1. IGZO [P2/m], pair made of Si substituting for Ga and N substituting for O, Ga and Zn ordered in rows, charge +2, on the O site with 2 Ga at 1.90 Å and 2 Zn at 1.99 to 2.34 Å: DFT-r2SCAN (remark: such values missed their lab check, which had only other elements) initial-state Ga 2p BE shift vs. pristine bulk (one atom, 2.6 Å from defect center) 0.59 eV, initial-state Zn 2p BE shift vs. pristine bulk (one atom, 2.7 Å from defect center) 0.70 eV, initial-state Zn 2p BE shift vs. pristine bulk (one atom, 2.8 Å from defect center) 1.10 eV, initial-state Ga 2p BE shift vs. pristine bulk (one atom, 3.5 Å from defect center) 0.98 eV, initial-state In 3d BE shift vs. pristine bulk (one atom, 3.5 Å from defect center) 0.56 eV, initial-state Zn 2p BE shift vs. pristine bulk (one atom, 3.5 Å from defect center) 0.96 eV
2. amorphous SiO$_{2}$ with 4.1 OH/nm², reaction O-H* + HfCp2Me2 → O-Hf(C5H5)2Me* + CH4 (HfCp2Me2 = bis(cyclopentadienyl)dimethylhafnium) at a full inhibitor layer of butylphosphonic acid (bound by BuPO3H2 + OH* → PC4H10O3* + H2O; 3.4 per nm²), 1.45 nm² cell: r²SCAN+rVV10 (remark: not checked against measurements; from a constrained structure, not a true saddle; one patch of a glass that a learned potential made; the slab has a lower form) transition-state energy referenced to the reactants at infinite separation 2.73 eV, activation energy E$_{a}$ referenced to the adsorbed state 3.57 eV, shift of the transition-state energy by the inhibitor, inhibited less uninhibited surface, each at its best site 3.47 eV